DFT results

half-Heusler ZrPdSn
functional: HSE06
remark: doubtful: it includes the strain energy of another functional's geometry
formation energy: -1.0 eV per atom